With r2SCAN, we obtain for an O-for-N substitution (O_N) (next to 3 Hf, 1 Sc and 2 Zr) in monoclinic ScHf₂ZrN₄ (P2/m) (substitution level 1/16) a density of states within about 0.4 eV of the Fermi level of 0.276 states/eV per atom.
Calculations on tetragonal Ti₄CrPd₃ (P4/mmm) with MS0 yield a density of states within about 0.4 eV of the Fermi level of 1.067 states/eV per atom.
Calculations on tetragonal Eu₂Ti₂O₅ (P4/mmm) with PBEsol yield a density of states within about 0.4 eV of the Fermi level of 1.583 states/eV per atom, a spin polarisation near the Fermi level of 81.78 % and a largest spin moment on one atom of 6.753 μB.
With r2SCAN+SOC, we obtain for D024 TiPd₃ (P6₃/mmc) a density of states within about 0.4 eV of the Fermi level of 0.435 states/eV per atom.